At the PBE+D3 level, a two-dimensional crystal of Sn4SSe7 in Pm, No. 6 (layer number N = 1) (remark: doubtful: it includes the strain energy of another functional's geometry) shows an E_form of -0.24 eV/atom.
At the MACE-MPA-0 (machine-learned potential) level, neutral H_i in Ti2SiGe in Pmmm, No. 47 (32-atom supercell, referenced to the pure elements) shows an energy of formation of 0.59 eV.
At the hybrid DFT (HSE06) level, the (001) surface of SnGeO4 in P2/c (7.6 Å film) shows a calculated direct band gap of 2.308 eV.
According to DFT-PBE, In3Ga2P3As2 in Imm2, No. 44 (remark: without LO-TO splitting) has a highest optical phonon frequency at Γ of 329 cm-1.
At the PET-OMAD-S (machine-learned potential) level, Ti2InC MAX phase shows a volume per atom of 14.7 Å3/atom.
At the DFT-PBEsol level, the (1 0 0) face of SrSnP in P4/nmm, No. 129 (8.6 Å thick) shows a surface energy σ of 0.77 J/m^2.
At the PET-OMAD-S (machine-learned potential) level, neutral V_Al (next to 8 Al and 4 Ti) in Ti4Nb3Al9 in P4/mmm, No. 123 (32-atom supercell, referenced to the pure elements) shows an energy of formation of 1.47 eV.
At the PBE+D3(BJ) level, neutral V_Cl in calcium dichloride (CaCl2) in Fm-3m, No. 225 (24-atom cell, Cl-rich growth conditions) (remark: doubtful) shows an energy of formation of 5.23 eV.